Computed values

Cs2Na2ZrTe4 [C222] was studied in r2SCAN+rVV10, where its calculated Eg equals 2.06 eV.

Within DFT-HSE06, Cs2HgPtCl6 [I4/mmm] is found to have a calculated Eg of 2.64 eV.

Within DFT-PBE, hexagonal CsVCl3 [P63/mmc] is found to have a calculated Eg of 1.63 eV.

Co2BeB2 [P4/mbm] was studied in DFT-r2SCAN, where its calculated Eg equals 0.00 eV.

NaAgF6 [R-3, #148] was studied in DFT-HSE06, where its calculated Eg equals 3.68 eV.

ordered HgSe0.25S0.75 [Pm, #6] was studied in r2SCAN+D4, where its calculated Eg equals 1.57 eV.

Within DFT-HSE06, Li6Ge2C6Te5 [R-3m, #166] is found to have a calculated Eg of 0.00 eV.

Within DFT-HSE06, tetragonal europium titanate is found to have a calculated Eg of 0.58 eV.

tetragonal barium tungstate was studied in DFT-HSE06, where its calculated Eg equals 6.34 eV.

SiAsO3F [Pnma, #62] was studied in an optimally tuned hybrid with spin-orbit coupling, where its calculated Eg equals 7.69 eV.

Sr2BN2F [Pnma, #62] was studied in DFT-r2SCAN, where its calculated Eg equals 3.05 eV.

Sr2MgH6 [Fm-3m, #225] was studied in r2SCANh, where its calculated Eg equals 3.06 eV.

Within DFT-HSE06, CaCuBi [P63mc] is found to have a calculated Eg of 0.16 eV.

Within DFT-PBE, NdNiGa [Pnma, #62] (remark: 4f levels left out) is found to have a calculated Eg of 0.00 eV.

AuAsO4 [C2/c, #15] was studied in DFT-HSE06, where its calculated Eg equals 3.72 eV.

Within evGW0, BaBe2(BO3)2 [Fddd, #70] is found to have a calculated Eg of 9.07 eV.